Simulation summary

At the LAK on r2SCAN geometries level, an In atom (bonded to 5 O; 2.81 Å from the defect) at interstitial H (charge -1; as H on metal; nearest metals Zn at 1.7 Å, In at 1.8 Å, In at 2.8 Å, Ga at 3.3 Å and Zn at 3.5 Å) in amorphous InGaZnO4 quenched at 3 K/ps (remark: such values missed their lab check, which had only other elements; a learned potential made the glass; usually not the lowest form at this charge) shows a C_Q(¹¹⁵In) of -152 MHz.